First-principles data

Si2GeO6 in C222 by DFT-r2SCAN (remark: doubtful: the cell and its end members may not have kept one structure) → formation energy referenced to the P6222 phases of SiO2 and GeO2 3.657 meV/atom